First-principles data

Formula  Case  Theory  Remark  Result
amorphous-phase SiO₂  one NH3 molecule  r2SCAN on r2SCAN+rVV10 geometries  not checked against measurements; a learned potential made the glass; in some cells a lower path may be missing  barrier to permeation (highest point of the easiest path through the glass, relative to the free gas, median over 5 cells) 0.38 eV; barrier to diffusion (highest point of the easiest path through the glass, relative to the lowest site, median over 5 cells) 0.80 eV
Si₂₇C₁₈O₄₅H₅₄ model of porous organosilicate glass (SiCOH) with two methyls for every three silicon atoms  one Xe atom, one amorphous cell, at the diffusion path's bottleneck, nearest atom 2.39 Å from its center in the gas-free matrix, minimum penetrant–matrix distance Xe–H 3.01 Å  r2SCAN on r2SCAN+rVV10 geometries  not checked against measurements; the glass is a bond-switching model; the gas only turns or shifts at the saddle; one of the path's saddles is unconfirmed, so the barrier may be too low; the top is approximate, as no saddle converged  barrier to permeation (highest point of the easiest path through the glass, relative to the free gas) 0.17 eV; barrier to diffusion (highest point of the easiest path through the glass, relative to the lowest site) 0.21 eV
phosphosilicate glass with one P to eight Si (modelled as Si32P4O74)  one CO2 molecule, at one cell's bottleneck, in a ring of 12 Si and 12 O atoms, centred 2.03 Å from the nearest atom of the undisturbed glass, closest contact C to O 2.42 Å  r2SCAN on r2SCAN+rVV10 geometries  not checked against measurements; the glass is a bond-switching model  barrier to permeation (highest point of the easiest path through the glass, relative to the free gas) 0.85 eV; barrier to diffusion (highest point of the easiest path through the glass, relative to the lowest site) 1.02 eV
a-SiC:H (42 at.% H, Si₄₀C₄₄H₆₀)  one H2 molecule, in the ring of 11 Si and 11 C atoms forming one cell's bottleneck, centred 1.59 Å from the nearest atom of the undisturbed network, closest approach 1.66 Å (H to H)  PBE0-D3(BJ) on r2SCAN+rVV10 geometries  not checked against measurements; the glass is a bond-switching model  barrier to permeation (highest point of the easiest path through the glass, relative to the free gas) 0.62 eV; barrier to diffusion (highest point of the easiest path through the glass, relative to the lowest site) 0.76 eV
hydrogen-free a-SiOC containing 9 at.% carbon (Si₄₂C₁₀O₆₄ cell)  one He atom  r2SCAN on r2SCAN+rVV10 geometries  not checked against measurements; the glass is a bond-switching model; in some cells the top is approximate, as no saddle converged  barrier to permeation (highest point of the easiest path through the glass, relative to the free gas, median over 5 cells) 0.16 eV; barrier to diffusion (highest point of the easiest path through the glass, relative to the lowest site, median over 5 cells) 0.16 eV
amorphous SiO2 with one OH group to six Si (modelled as Si36O75H6)  one Ar atom, at one cell's bottleneck, in a ring of 10 Si and 10 O atoms, centred 0.64 Å from the nearest atom of the undisturbed glass, closest contact Ar to H 2.32 Å  rev-vdW-DF2 on r2SCAN+rVV10 geometries  not checked against measurements; the glass is a bond-switching model  barrier to permeation (highest point of the easiest path through the glass, relative to the free gas) 1.81 eV; barrier to diffusion (highest point of the easiest path through the glass, relative to the lowest site) 2.05 eV
fluorosilicate glass (SiOF) with 7% F (modelled as Si36F8O68)  one Ne atom, at one cell's bottleneck, in a ring of 8 Si and 8 O atoms, centred 2.38 Å from the nearest atom of the undisturbed glass, closest contact Ne to O 2.58 Å  rev-vdW-DF2 on r2SCAN+rVV10 geometries  not checked against measurements; the glass is a bond-switching model  barrier to permeation (highest point of the easiest path through the glass, relative to the free gas) 0.15 eV; barrier to diffusion (highest point of the easiest path through the glass, relative to the lowest site) 0.24 eV
non-crystalline SiOCN with 11 atom % H (represented by Si₄₀O₄₀N₁₈C₁₀H₁₄)  one Ne atom, migration bottleneck in a single cell, within a ring of 9 Si, 1 C, 3 N and 5 O, nearest atom of the unperturbed glass 2.07 Å from the center, Ne–H the shortest contact at 2.28 Å  rev-vdW-DF2 on r2SCAN+rVV10 geometries  not checked against measurements; the glass is a bond-switching model  barrier to permeation (highest point of the easiest path through the glass, relative to the free gas) 0.50 eV; barrier to diffusion (highest point of the easiest path through the glass, relative to the lowest site) 0.61 eV
amorphous HfSiO4  one H2O molecule, at one cell's bottleneck, centred 1.37 Å from the nearest atom of the undisturbed glass, closest contact H to O 1.70 Å  PBE0-D3(BJ) on r2SCAN+rVV10 geometries  not checked against measurements; a learned potential made the glass; bonds of the glass change; for the intact gas, which may also react with the glass; the barrier is only a lower bound for its path  barrier to permeation (highest point of the easiest path through the glass, relative to the free gas) 0.38 eV; barrier to diffusion (highest point of the easiest path through the glass, relative to the lowest site) 1.56 eV
B/P co-doped amorphous silica (3 B and 2 P per 14 Si, Si₂₈B₆P₄O₇₅ supercell)  one He atom, migration bottleneck in a single cell, within a ring of 4 Si, 1 B, 2 P and 7 O, nearest atom of the unperturbed glass 2.03 Å from the center, He–O the shortest contact at 2.33 Å  r2SCAN on r2SCAN+rVV10 geometries  not checked against measurements; the glass is a bond-switching model  barrier to permeation (highest point of the easiest path through the glass, relative to the free gas) 0.39 eV; barrier to diffusion (highest point of the easiest path through the glass, relative to the lowest site) 0.39 eV
organosilicate glass (SiCOH) with one methyl group to each Si (modelled as Si22C22O33H66)  one H2 molecule, at one cell's bottleneck, centred 1.28 Å from the nearest atom of the undisturbed glass, closest contact H to H 2.20 Å  PBE0-D3(BJ) on r2SCAN+rVV10 geometries  not checked against measurements; the glass is a bond-switching model  barrier to permeation (highest point of the easiest path through the glass, relative to the free gas) 0.17 eV; barrier to diffusion (highest point of the easiest path through the glass, relative to the lowest site) 0.29 eV
organosilicate glass (SiCOH) with CH3/Si = 1/3 (Si₃₀C₁₀O₅₅H₃₀ model)  one CO2 molecule, one amorphous cell, at the diffusion path's bottleneck, nearest atom 2.33 Å from its center in the gas-free matrix, minimum penetrant–matrix distance O–H 2.23 Å  rev-vdW-DF2 on r2SCAN+rVV10 geometries  not checked against measurements; the glass is a bond-switching model  barrier to permeation (highest point of the easiest path through the glass, relative to the free gas) -0.04 eV; barrier to diffusion (highest point of the easiest path through the glass, relative to the lowest site) 0.28 eV
Si₃₆N₂₂C₂₈H₅₄ model of a-SiCN:H at 39 at% H  one CO molecule, one amorphous cell, at the diffusion path's bottleneck, nearest atom 1.87 Å from its center in the gas-free matrix, minimum penetrant–matrix distance C–H 2.17 Å  r2SCAN on r2SCAN+rVV10 geometries  not checked against measurements; the glass is a bond-switching model; for the intact gas, which may also react with the glass; the gas only turns or shifts at the saddle  barrier to permeation (highest point of the easiest path through the glass, relative to the free gas) 0.63 eV; barrier to diffusion (highest point of the easiest path through the glass, relative to the lowest site) 0.56 eV
organosilicate glass (SiCOH) with 25% of its bridges as Si-CH₂-Si (Si₃₂C₁₆O₄₈H₃₂ model)  one CO2 molecule, one cell, at the bottleneck, ring composition Si7O7, d(center–nearest atom, pristine glass) = 2.45 Å, contact d_min = 2.58 Å (O···H)  r2SCAN on r2SCAN+rVV10 geometries  not checked against measurements; the glass is a bond-switching model  barrier to permeation (highest point of the easiest path through the glass, relative to the free gas) 0.39 eV; barrier to diffusion (highest point of the easiest path through the glass, relative to the lowest site) 0.56 eV
amorphous-phase Al₂SiO₅  one Ar atom, single-cell bottleneck in a ring containing 5 aluminum and 5 oxygen atoms, center-to-nearest-atom distance 1.04 Å in the pristine glass, closest approach 2.46 Å between Ar and O  r2SCAN+rVV10  not checked against measurements; a learned potential made the glass; bonds of the glass change  barrier to permeation (highest point of the easiest path through the glass, relative to the free gas) 4.07 eV; barrier to diffusion (highest point of the easiest path through the glass, relative to the lowest site) 3.33 eV; zero-point correction to the barrier to permeation 0.03 eV